At the r²SCAN+D3(BJ) level, a sheet of ReSTe (P-1) (thickness 1 layer) shows a calculated lowest direct band-gap energy E_dir of 1.097 eV.
At the PBEsol+D3(BJ) level, the (010) surface of Ga2PSb (Cm) (6.1 Å film) shows a calculated lowest direct band-gap energy E_dir of 0.413 eV.
According to HSEsol, the CsY2TlSe4 (11-20) surface (P-6m2) (thickness t = 10.3 Å) has a calculated lowest direct band-gap energy E_dir of 2.530 eV.
At the DFT-HSE06 level, the Cs2PdH2 (001) surface (Pnnm) (thickness t = 10.8 Å) shows a calculated lowest direct band-gap energy E_dir of 2.346 eV.